DFT results

1. radium scandium americium oxide (Ra₂ScAmO₆) (Fm-3m, No. 225): DFT-r2SCAN number of electrons in occupied 3d states per Sc atom 1.2, occupied Sc 3d band centre relative to the VBM -2.75 eV, number of electrons in occupied 6d states per Am atom 1.6, occupied Am 6d band centre relative to the VBM -3.33 eV, number of electrons in occupied 5f states per Am atom 5.8, occupied Am 5f band centre relative to the VBM -1.31 eV
2. O₁₂P₃TaZr (R3c, No. 161): DFT-r2SCAN number of electrons in occupied 2p states per O atom 5.0, occupied O 2p band centre relative to the VBM -2.82 eV
3. half-Heusler AsCdLi: DFT-r2SCAN number of electrons in occupied 4d states per Cd atom 10, occupied Cd 4d band centre relative to the VBM -8.85 eV, number of electrons in occupied 4s states per As atom 1.8, occupied As 4s band centre relative to the VBM -10.77 eV, number of electrons in occupied 4p states per As atom 4.8, occupied As 4p band centre relative to the VBM -2.43 eV
4. intermetallic BaAg₂Ga (R-3m, No. 166): DFT-r2SCAN number of electrons in occupied 4p states per Ga atom 3.0, occupied Ga 4p band centre relative to E_F -2.07 eV
5. Cu2Zn3 (P-3m1): DFT-r2SCAN number of electrons in occupied 3d states per Cu atom 9.8, occupied Cu 3d band centre relative to E_F -3.38 eV, number of electrons in occupied 3d states per Zn atom 10, occupied Zn 3d band centre relative to E_F -7.38 eV
6. UNb2O6 (C2/m): r2SCAN+U number of electrons in occupied 2p states per O atom 4.8, occupied O 2p band centre relative to the VBM -4.78 eV
7. calcium lanthanum yttrium arsenide (CaLa₂YAs₄) (P2/m, No. 10): r2SCAN+rVV10 number of electrons in occupied 4p states per As atom 4.1, occupied As 4p band centre relative to E_F -1.20 eV
8. BeF₄H₈N₂ (Pnma, No. 62): r2SCAN+rVV10 number of electrons in occupied 2p states per N atom 4.2, occupied N 2p band centre relative to the VBM -5.19 eV, number of electrons in occupied 1s states per H atom 0.4, occupied H 1s band centre relative to the VBM -5.28 eV, number of electrons in occupied 2p states per F atom 5.7, occupied F 2p band centre relative to the VBM -1.03 eV
9. C₈H₁₅N₃O₃S (P-1, No. 2): r2SCAN+rVV10 number of electrons in occupied 2p states per C atom 2.9, occupied C 2p band centre relative to the VBM -4.98 eV, number of electrons in occupied 1s states per H atom 0.7, occupied H 1s band centre relative to the VBM -5.51 eV, number of electrons in occupied 2p states per O atom 4.5, occupied O 2p band centre relative to the VBM -3.70 eV
10. cesium potassium copper chloride (Cs₂KCuCl₆) (Fm-3m, No. 225): r2SCAN+rVV10 number of electrons in occupied 3p states per Cl atom 5.6, occupied Cl 3p band centre relative to the VBM -1.17 eV
11. CoPdPt2O6 (Cmmm): r2SCAN+U number of electrons in occupied 2p states per O atom 4.9, occupied O 2p band centre relative to the VBM -4.82 eV
12. Br₂SiY₂ (R-3m, No. 166): r2SCAN+rVV10 number of electrons in occupied 4d states per Y atom 1.9, number of electrons in occupied 3p states per Si atom 3.3, occupied Si 3p band centre relative to the VBM -1.29 eV, number of electrons in occupied 4p states per Br atom 5.4, occupied Br 4p band centre relative to the VBM -4.40 eV